{"formula": "gaseous Fe(acac)⁻", "case": "quintet, anion of: (acetylacetonato)iron", "xc": "ωB97X-D3(BJ)", "zero-point energy [eV]": 3.040}
{"formula": "the gas-phase ligand exchange SiH2I2 + Al(C2H5)3 → SiHI2CH2CH3 + AlH(C2H5)2", "xc": "ωB97M-V//ωB97X-D3(BJ)", "remark": "not checked against measurements", "activation enthalpy at 298 K (from separated reactants, singlet path) [kJ/mol]": 53.1}
{"formula": "dissociative ionization of gas-phase SiOBr2 by electron impact to give SiOBr⁺ + Br + 2e⁻", "xc": "CCSD(T)//ωB97X-D3(BJ)", "remark": "not checked against measurements", "thermochemical threshold energy at 0 K [eV]": 12.53}
{"formula": "L10 CuAu", "sg": "P4/mmm", "case": "(111) top surface, current along [1-10], single crystal with fully diffuse surfaces", "xc": "RPBE + a Boltzmann size-effect model", "remark": "not checked against measurements; its bulk resistivity comes from a calculation that missed its lab check; the lattice has imaginary phonons at 295 K in one or more functionals", "square-wire resistivity at 295 K (5 nm wide) [μΩ cm]": 20.3, "square-wire resistivity at 295 K (10 nm wide) [μΩ cm]": 11.7, "square-wire resistivity at 295 K (20 nm wide) [μΩ cm]": 7.39}
{"formula": "rhombohedral ZnInGaO4 (IGZO)", "sg": "R3m", "case": "hydrogen interstitial", "xc": "DD-RSH-CAM", "distance from the H atom to its nearest neighbour, O (charge +1) [Å]": 0.95}
{"formula": "4H-carborundum", "sg": "P63mc", "case": "chromium on the carbon site, polytype 4H, k site, charge state +1, 3 unpaired e⁻, off-site Cr_i-V_C-like configuration, carrier scattering excluded, N_def = 1E20/cm³", "xc": "HSE06 (partly with r2SCAN force constants) + T-matrix and Boltzmann transport", "remark": "the same calculation in r2SCAN missed its lab check on dopants that give free carriers; the defect's scattering is probably a little low; leaves out scattering by the defect's spin or reorientation; from a small supercell, whose images affect the defect strongly", "mean phonon-defect scattering rate (2 THz) [ns⁻¹]": 0.67, "mean phonon-defect scattering rate (3 THz) [ns⁻¹]": 5.7, "mean phonon-defect scattering rate (4 THz) [ns⁻¹]": 86, "mean phonon-defect scattering rate (6 THz) [ns⁻¹]": 150, "mean phonon-defect scattering rate (8 THz) [ns⁻¹]": 230, "mean phonon-defect scattering rate (12 THz) [ns⁻¹]": 170}
{"formula": "hydrogen-terminated Si(110) surface", "case": "band of the bend of SiH bonded to Ge and two Si (2 modes per cell) at the reacting site after the step H* + H* → H2(g) (at two bonded surface atoms (Ge-H and Ge-H)), cell area 1.3 nm²", "xc": "r2SCAN+rVV10", "remark": "the product may have lower forms", "harmonic wavenumber (intensity-weighted mean) [cm-1]": 620, "harmonic wavenumber with D in place of H [cm-1]": 459}
{"formula": "fluorinated β-Ga2O3(010), θ(F) = 11.6 nm⁻²", "case": "ligand transfer F* + Hhfac → hfac* + HF, which hands hfac to a top Ga atom (originally bonded to 3 F and 2 O), 1.37 nm² surface cell", "xc": "r2SCAN+rVV10", "remark": "the surface is metastable, as it has a lower form", "O-Ga distance at the transition state (a bond that the reaction forms) [Å]": 1.95, "H-F distance at the transition state (a bond that the reaction forms) [Å]": 1.03, "H-O distance at the transition state (a bond that the reaction breaks) [Å]": 1.38, "lower bound on the transition state's imaginary frequency [cm-1]": 107}
{"formula": "C interstitial at the Σ9 [1-10](114) symmetrical tilt boundary in bcc Mo", "case": "0.21 nm² of GB area per C atom, stretched perpendicular to the GB plane at 0 K, in-plane lattice parameters fixed, bicrystal of 36 sites, 4.5 Å minimum width, GBs 14 Å apart, strain measured from the undoped bicrystal length, tension taken as positive", "xc": "DFT-r2SCAN", "remark": "not fully relaxed", "normal stress (at 19.5% strain) [GPa]": 25.3, "normal stress (at 21% strain) [GPa]": 24.9}
{"formula": "a-In-Ga-O (cation ratio In:Ga = 1:1)", "case": "O atom (bonded to 2 In and 1 Ga; 3.46 Å from the defect) at interstitial H (charge -1; as H on metal; nearest metals In at 1.7 Å, In at 2.0 Å, Ga at 3.2 Å, Ga at 3.5 Å and In at 3.5 Å)", "xc": "DFT-r2SCAN", "remark": "such values missed their lab check; a learned potential made the glass; usually not the lowest form at this charge; includes a lasting rearrangement of the glass", "quadrupole coupling C_Q of ¹⁷O [MHz]": 5.14, "field-gradient asymmetry η": 0.53}
{"formula": "polar orthorhombic (Pca21) ZrO2 with Ti on 6.25% of the cation sites", "case": "(111) film, +1% biaxial strain, one Zr30Ti2O64 SQS, lowest-barrier unconstrained switching path found, 32 f.u.", "xc": "DFT-PBEsol", "remark": "not checked against measurements", "switching barrier [meV per formula unit]": 25.8}
{"formula": "S-covered Cu(111) at a coverage of 13.7 S atoms/nm², starting from the clean surface", "case": "0.66 nm² surface cell", "xc": "r2SCAN+rVV10", "remark": "a rebuilt layer, which a real surface needn't reach", "mean Bader charge (added S bonded to 5 Cu, with at least one of those over 0.6 Å above it) [e]": -0.78, "mean S-Cu bond length (added S bonded to 5 Cu, with at least one of those over 0.6 Å above it) [Å]": 2.295}
{"formula": "single Si_Al defect 4.0 Å beneath the Al-terminated Al3Ti(110) surface", "xc": "rev-vdW-DF2", "remark": "this method missed its lab check on pure metals", "substitution energy (Si taken from solid Si, Al returned to solid Al) [eV]": -0.32}
{"formula": "a regular Si-Si bond with added H and Cl near the interface of SiO2 on Si(001) (model 2)", "case": "1.9 Å into the Si from interface 1", "xc": "DFT-HSE06", "remark": "one site in one model", "net spin moment (charge state 0) [μB]": 0.00}
{"formula": "α-quartz SiO2(0001) with 9.7 geminal silanols per nm²", "case": "C atom (in C12H33HfN4; bonded to 2 H, N and C; C-N 1.48 Å, C-C 1.51 Å) of reacted Hf(NEtMe)4 (turned into C12H33HfN4 (with H from the slab, on O)), coverage 0.70 per nm²", "xc": "PBEsol ΔSCF on r2SCAN+rVV10 geometries", "remark": "not checked against measurements; other products may be lower", "core-level C 1s binding-energy shift (relative to C bonded to 2 H, N and C in gaseous Hf(NEtMe)4) [eV]": 0.66}
{"formula": "gaseous SF6", "case": "name: sulfur hexafluoride", "xc": "ωB97M-V without VV10//ωB97X-D3(BJ)", "remark": "not checked against measurements", "mean static electronic polarizability [Å³]": 4.56}
{"formula": "tungsten cluster (n = 3) on a monolayer MoS2 support", "case": "most stable cluster geometry obtained, surface reaction not included", "xc": "rev-vdW-DF2", "remark": "the same calculation in r2SCAN+rVV10 missed its lab check; rests on an intact structure that is metastable against reacting with the surface", "binding energy per atom against isolated adatoms (positive if bound) [eV]": 2.25, "energy per atom relative to the bulk metal [eV]": 4.18, "binding energy per atom against free atoms (positive if bound) [eV]": 4.55}
{"formula": "NH2/NH-terminated β-Si3N4(0001) (6.0 NH2/nm², 6.0 NH/nm²)", "case": "etch step (*N)2HfF2 + HCl(g) → (*N)HfClF2 + *NH (HCl breaking the Hf-N back bond; once the site has reacted with 1 HF; Hf in place of the reacting Si atom; the site also has a dative bond to *NH; the site also has a dative bond to *NH2), 1.50 nm² surface cell", "xc": "HSE06-D3(BJ)//r2SCAN+rVV10", "calculated gap of the thin slab with its surface states (before the step) [eV]": 4.52, "highest occupied level of the slab (before the step, relative to vacuum) [eV]": -5.33, "lowest unoccupied level of the slab (before the step, relative to vacuum) [eV]": -0.81}
{"formula": "H3PO4 attack on a VO(OH)2-OVO(OH)2 cluster representing V2O5 with V–O bond rupture in aqueous medium", "case": "1 M etchant, 3 more waters treated explicitly, bond from the metal to the incoming group forms first", "xc": "ωB97M-V/C-PCM//B3LYP-D4", "remark": "this method missed its lab check; the metal has fewer neighbors than in many solids, so may react far more easily than its film; the metal may hold too few waters; ωB97M-V's barriers on metals are below measured ones; forms with a further bridge, which can be much lower, were left out", "Gibbs energy barrier at 25 °C (largest rise from the reactants or any minimum reached first) [kJ/mol]": 53.1, "log10 of the Eyring rate per bond in s⁻¹ (25 °C, 1 mol/L of etchant)": 3.5}
{"formula": "amorphous multicomponent oxide with In, Ga and Zn cations in a mole ratio of 2:2:1", "case": "O atom (bonded to 2 In and 1 Ga; 2.90 Å from the defect) at interstitial H (charge -1; as H on metal; nearest metals Ga at 1.5 Å, Ga at 2.5 Å, In at 2.6 Å, In at 3.0 Å and In at 3.1 Å)", "xc": "DFT-r2SCAN", "remark": "such values missed their lab check; a learned potential made the glass; usually not the lowest form at this charge; includes a lasting rearrangement of the glass", "quadrupole coupling C_Q of ¹⁷O [MHz]": 5.12, "field-gradient asymmetry η": 0.69}
{"formula": "vacuum-separated ZrO2 (011) slab containing 8 cation planes and constructed from the non-centrosymmetric orthorhombic structure (space group Pca2_1)", "case": "clean slab at +3% equibiaxial strain, polar axis along [001], surfaces named for the initial (as-cut) polarization direction", "xc": "r2SCAN on r2SCAN+rVV10 geometries", "remark": "not checked against measurements", "energy of the equally strained crystal that it was cut from relative to the bulk monoclinic (P21/c) phase without strain [meV per cation]": 99.3}
{"formula": "As-site-doped InAs (F-43m) with 5.6×10²⁰ Si atoms per cm³ (3.12% of that sublattice)", "case": "neutral dopants in a periodic supercell, lattice constants fixed at the undoped r2SCAN+rVV10 values, without SOC", "xc": "HSE06 on r2SCAN geometries", "remark": "this method missed its lab check", "calculated change in the band gap on doping (between the host-like band edges) [eV]": -0.013}
{"formula": "TS3 (Si–N hydrolysis assisted by HF, Si nitride model cluster Si(NH2)3-NHSiH3, aqueous phase)", "case": "3 further explicit waters, etchant at 1 mol/L, associative path; at this point: H transfer", "xc": "B3LYP-D4/C-PCM", "Si-N distance (bond to the leaving group) [Å]": 1.828, "magnitude of the imaginary frequency [cm-1]": 900}
{"formula": "cubic RuAl (ruthenium monoaluminide)", "sg": "Pm-3m", "case": "random distribution of Mo on the Al sublattice, 2.8 defects per 100 lattice sites, i.e. 6% of the Al sublattice", "xc": "DFT-PBEsol", "root-mean-square displacement of the atoms from their lattice sites [Å]": 0.02, "largest principal strain against the perfect crystal at equal volume (in any cell, uncertain by up to 2 points) [%]": 0.1}
{"formula": "In2O3 in the amorphous phase", "case": "O atom (bonded to 4 In; 2.87 Å from the defect) at an O vacancy holding two H (charge 0; as two H on metals; the missing O was bonded to 4 In; nearest metals In at 2.0 Å, In at 2.1 Å, In at 2.9 Å, In at 3.2 Å and In at 3.6 Å)", "xc": "DFT-r2SCAN", "remark": "not checked against measurements; a learned potential made the glass; the structure isn't a minimum in HSE06; with the core hole its sign may differ", "initial-state O 1s binding-energy shift (relative to its element's mean in the defect-free film) [eV]": 0.56, "initial-state O 1s binding-energy shift (relative to the same atom without the defect) [eV]": 0.31}
{"formula": "cyclo[C(CH2CH3)CH(O)CHCHCHCH]* + O* → cyclo[C(CH2CH2)CH(O)CHCHCHCH]* + OH* on Ru(10-11)", "xc": "r2SCAN+rVV10//rev-vdW-DF2", "remark": "the same calculation in rev-vdW-DF2 missed its lab check", "activation barrier from the separately adsorbed reactants [eV]": 1.39}
{"formula": "LaAlO3 glass", "case": "reaction La-O + HF → La-F + H-O of one molecule with one La-O bond, lowest identified by screening such bonds", "xc": "rev-vdW-DF2 on r2SCAN+rVV10 geometries", "remark": "the same calculation in r2SCAN+rVV10 missed its lab check on reaction energies; a learned potential made the glass; the search is unsure in glasses with a metal; the attacked bond doesn't fully break", "reaction energy (from the free gas and the empty glass, negative if favourable) [eV]": -2.29}
{"formula": "the aqueous cleavage of the Si-Si bond of Si(OH)3-SiH3 (a cluster model of silicon) by F⁻", "case": "no further explicit waters, etchant at 1 mol/L, associative path", "xc": "LC-ωPBE-D3(BJ)/SMD//B3LYP-D4", "remark": "this method missed its lab check; with so few waters the separated reactants lie too high, so the etchant seems too reactive", "Gibbs energy barrier at 25 °C (largest rise from the reactants or any minimum reached first) [kJ/mol]": 23.3, "log10 of the Eyring rate per bond in s⁻¹ (25 °C, 1 mol/L of etchant)": 8.7}
{"formula": "gaseous Rh(hfac)(CO)⁻", "case": "doublet, anion of: carbonyl(hexafluoroacetylacetonato)rhodium", "xc": "ωB97X-D3(BJ)", "Hirshfeld charge on the Rh atom [e]": 0.00, "Hirshfeld charge on the hexafluoroacetylacetonato ligand [e]": -0.67, "Hirshfeld charge on the carbonyl ligand [e]": -0.33, "Hirshfeld spin population on the Rh atom": 0.92, "Hirshfeld spin population on the hexafluoroacetylacetonato ligand": 0.06, "Hirshfeld spin population on the carbonyl ligand": 0.03}
{"formula": "reaction intermediate of TaF5 + AlCl3 → TaClF4 + AlCl2F (ligand exchange, gas phase)", "case": "singlet state, old and new bonds both present", "xc": "PBE0-D3(BJ)//ωB97X-D3(BJ)", "remark": "not checked against measurements", "enthalpy at 298 K relative to the separated reactants [kJ/mol]": -119.9}
{"formula": "the aqueous cleavage of the Ge-O bond of GeCl(OH)2-OGeH3 (a cluster model of GeO2) by H2O2 (keeping its O-O bond)", "case": "3 further explicit waters, etchant at 1 mol/L, associative path", "xc": "ωB97M-V/C-PCM//B3LYP-D4", "remark": "this method missed its lab check", "Gibbs energy barrier at 25 °C (largest rise from the reactants or any minimum reached first) [kJ/mol]": 45.4, "log10 of the Eyring rate per bond in s⁻¹ (25 °C, 1 mol/L of etchant)": 4.8}
{"formula": "the gas-phase reaction Ga(NMe2)3 + H2S → Ga(NMe2)2(SH) + HNMe2", "xc": "ωB97M(2)//PBE0-D3(BJ)", "remark": "not checked against measurements; the reactants first form a complex; the barrier from the reactants' complex may be much higher", "activation enthalpy at 298 K (one step, from separated reactants) [kJ/mol]": -1.2}